First-principles data

Within PBE0-D3(BJ), the gas-phase reaction Si(SiMe3)(NMe2)3 → Si(NMe2)3 + SiMe3 is found to have a bond dissociation enthalpy (BDE) at 298 K of 315.5 kJ mol⁻¹ and an entropy of reaction at 298 K and 1 bar of 200 J/(mol K).
Within r²SCAN-D4//PBE0-D3(BJ), the gas-phase reaction VHCl3 → VCl3 + H (remark: not checked against measurements) is found to have a bond dissociation enthalpy (BDE) at 298 K of 194.5 kJ mol⁻¹.